DFT results

When TbRh2Si2 (space group I4/mmm) is calculated with r2SCAN, the G-modulus is 97.2 GPa, the elastic modulus is 244 GPa, the Poisson's ratio σ is 0.25, the calculated density is 8.59 g/cm3, the B is 166 GPa and the universal anisotropy is 0.23.
We ran r2SCAN on Ca₂Cu₅Zn₁₂ (space group R3̄m, no. 166) and found that its per-atom electron population of the occupied Cu(3d) states is 9.8, its mean energy of the filled copper 3d states measured from the Fermi level is -3.26 eV, its per-atom electron population of the occupied Zn(3d) states is 10 and its mean energy of the filled zinc 3d states measured from the Fermi level is -7.63 eV.
When Li₂NpMo₂O₁₀ (space group P1̄, no. 2) is calculated with HSE06, the calculated Eg is 3.85 eV.
When La₂O₂(CO₃) (space group C2/c, no. 15) is calculated with r2SCAN, the G-modulus is 49.3 GPa, the elastic modulus is 130 GPa, the Poisson's ratio σ is 0.32, the calculated density is 5.34 g/cm3, the B is 115 GPa and the universal anisotropy is 0.34.